Computed values

We ran r²SCAN on CrMnSi₄ (#180) (remark: the magnetic order is undecided) and found that its largest atom-resolved magnetic moment is 1.16 μ_B, its saturation magnetisation μ_0M_s is 0.17 T, its Fermi-level spin polarization magnitude is 94 % and its lowest energy among non-FM spin configurations, referenced to FM is 2 meV per magnetic atom.

When Li₃BC₂ (#12) is calculated with r²SCAN, the net magnetization is 0.00 Bohr magnetons per atom.

We ran r²SCAN on Rb₁₀Pt₉S₁₄ (#160) and found that its shear modulus μ is 5 GPa and its modulus of elasticity is 15 GPa.

When TaV3B6 (Amm2) is calculated with r²SCAN, the formation energy per atom is -0.80 eV/atom.

When Cs₂CoUO₆ (#71) is calculated with r2SCAN+U, the calculated density is 5.29 g/cm3 and the energy above the convex hull of competing phases is 51 meV/atom.

We ran Boltzmann equation in r2SCAN on LaSm₃O₄Te₂ (#99) (temperature: 300) and found that its isotropic average of the lattice thermal conductivity at 300 K at the r2SCAN level is 5.4 W m-1 K-1, its lattice contribution to the thermal conductivity along the least conducting axis at 300 K, calculated by solving the BTE with the r²SCAN functional is 1.95 W m-1 K-1, its anisotropy factor κ_lat(max)/κ_lat(min) at T = 300 K from the BTE with the r2SCAN meta-GGA is 3.64, its mean relative spectral width of the phonon modes at 300 K from Boltzmann transport theory at the r²SCAN level is 1.64 % and its wave-like tunneling fraction of the lattice thermal conductivity at 300 K from the Boltzmann transport equation with r2SCAN is 3.29 %.

We ran Meep, on r2SCAN with the gap of HSE06 on PdF₂ (#205) and found that its polarization extinction ratio (PER) of the wire grid at 193 nm is 1.8 dB and its wire-grid polarizer transmittance at 193 nm is 85 %.

We ran r²SCAN on K₂Na₂BeP₂ (#166) and found that its formation energy per atom is -0.50 eV/atom.

When CsNi₂CoO₆ (#63) is calculated with r2SCAN+U, the calculated density is 4.71 g/cm3 and the energy above the convex hull of competing phases is -34 meV/atom.

When CuTe₃ (210) (#229) is calculated with r2SCAN+rVV10 (remark: perhaps lowered by a distortion), the surface energy per unit area is 0.32 J/m².

When NbGaSi (Fdd2) is calculated with r2SCAN+D4, the shear modulus μ is 111 GPa and the modulus of elasticity is 272 GPa.

We ran r²SCAN on LiMgAlO₃ (010) (#44) and found that its IP is 5.28 eV.

When SmPN₂ (001) (#59) is calculated with r²SCAN (remark: 4f levels left out), the IP is 5.25 eV.

We ran r2SCAN+U on Cu₂ZnPdO₄ (#65) and found that its calculated band gap Eg is 1.26 eV.

We ran r²SCAN on ordered Hg₀.₅Cd₀.₂₅Zn₀.₂₅Se (#111) and found that its bulk modulus K is 54 GPa.

When ZrN (#194) is calculated with r2SCAN+rVV10, the net magnetization is 0.00 Bohr magnetons per atom.